{"compound": "K6OSe2", "space_group": "P-3m1", "system": "+3% shear strain between [1-100] and [0001]", "method": "r2SCAN", "calculated band gap Eg [eV]": 2.10}
{"compound": "C2H8N4O3", "space_group": "P21/c", "system": "at 2 GPa", "method": "r2SCAN+D4", "calculated band gap Eg [eV]": 5.76}
{"compound": "ZrMoSi2C4", "space_group": "P3m1", "system": "P3m1 order with 40% unlike pairs", "method": "r2SCAN+D3(BJ)-ATM", "calculated band gap Eg [eV]": 0.00}
{"compound": "AlIn₂P₃", "space_group": "C2/m, no. 12", "system": "+2.25% biaxial strain parallel to (001)", "method": "HSE06", "calculated band gap Eg [eV]": 0.00}